crystal  symmetry  method  absorptive part ε2 of the interband dielectric function averaged from 800 to 2500 nm
Y₃Zn₂Al  P4/mmm, no. 123  r²SCAN  17
Hf₂TiIn  I4/mmm, no. 139  r²SCAN  37
Y2Rh4Zn2B  I4/mmm  r²SCAN  29
Sc₅Ni₄Al  P4/mmm, no. 123  r²SCAN  20
PtAu2  I4/mmm  r²SCAN  21
La₂Rh₆GeB  Pmmn, no. 59  r²SCAN  35
Ti₄InSiN₂  P6̄m2, no. 187  r²SCAN  38
Ta₃VMn₂  P4/mmm, no. 123  r²SCAN  34